Computed values

| crystal | system | functional | ⟨d(P–Si)⟩ (defect P, 3 neighbors, 64-site cell, 1 k-point) [angstrom] |
|---|---|---|---|
| zinc blende GeSi | Si monovacancy neighboring a substitutional P impurity at the Ge site, ordered alloy, charge state +1, C_3v symmetry | RPBE at r²SCAN's lattice | 2.316 |